DFT results

| Crystal | System | Method | Remark | Result |
|---|---|---|---|---|
| *AlH₃ → *AlH₂ + *H on NiAl(100) (Al-terminated) | - | rev-vdW-DF2 | this method missed its lab check | activation barrier from the adsorbed reactant 0.40 eV; energy of the transition state relative to the gas-phase reactant -2.48 eV |
| amorphous HfO2 with 6.7 OH per nm², then modified (OH replaced by Cl: 6.7 per nm²) | recoil ejection of HfCl from the surface, kick along the outward normal to the group HfCl as a whole with ligands that it shared with its neighbours, which has 3 Hf-O, 3 Hf-Cl and 1 Cl-Hf bonds to the surface and whose Hf lies 3.66 Å below the highest atom, 1.19 nm² cell at 0 K, one trajectory after a recoil of 15.38 eV, the departing fragment being the kicked atoms with any ligands that hung on them, less any that have broken away | r²SCAN molecular dynamics | may be off, as the trajectory didn't conserve energy well; a learned potential made the glass | force pulling the departing fragment back (at 15.21 fs) 7.01 eV/Å; force pulling the departing fragment back (at 31.55 fs) 7.22 eV/Å; force pulling the departing fragment back (at 48.88 fs) 5.44 eV/Å; force pulling the departing fragment back (at 71.79 fs) 3.44 eV/Å; force pulling the departing fragment back (at 101.95 fs) 1.93 eV/Å; force pulling the departing fragment back (at 137.74 fs) 1.82 eV/Å |